Computed values

When calcite-type gallium borate (ion: H, by: interstitial, directions: 3) is calculated with a learned potential (on structures that it relaxed and DFT didn't), the ML-potential 3D percolation barrier for interstitial H migration is 1.030 eV.
When lithium gallate (LiGaO2) in I-42d (ion: H, by: interstitial, directions: 3) is calculated with a learned potential (on structures that it relaxed and DFT didn't), the ML-potential 3D percolation barrier for interstitial H migration is 0.46 eV.